Crystal	Symmetry	Method	Remark	Piezoelectric strain coefficient (d14) [pC/N]	Piezoelectric strain coefficient (d36) [pC/N]
CaBa$_{2}$Si$_{4}$B$_{2}$O$_{14}$	I$\bar{4}$2m, No. 121	r²SCAN	signs depend on the cell's orientation	-4.4	-4.3